DFT results

Within HSE06, Lu$_4$Li$_3$Na$_3$O$_9$ in Cm, monoclinic is found to have a net magnetic moment of 0.0 μB per atom.

Sr3Zn3Sb4 in I-43d was studied in r²SCAN, where its net magnetic moment equals 0.0 μB per atom.

TaAl$_5$La$_4$Sr$_4$Si$_2$O$_{24}$ in P-42m, tetragonal was studied in r²SCAN, where its net magnetic moment equals 0.0 μB per atom.

ErCsO$_2$ in Pbca, orthorhombic was studied in r2SCAN+rVV10 (remark: 4f moments left out), where its net magnetic moment equals 0.0 μB per atom.

Within r²SCAN, VYH$_6$ in C2/m, monoclinic is found to have a net magnetic moment of 0.0 μB per atom.

Ba$_2$K$_2$TeO$_6$ in C2/c, monoclinic was studied in r2SCAN0, where its net magnetic moment equals 0.0 μB per atom.

Within r2SCAN+D4, AuSbTe3 in R-3m is found to have a net magnetic moment of 0.0 μB per atom.

Zn$_3$Tl$_2$Se$_4$ in Pmc2$_1$, orthorhombic was studied in r²SCAN, where its net magnetic moment equals 0.0 μB per atom.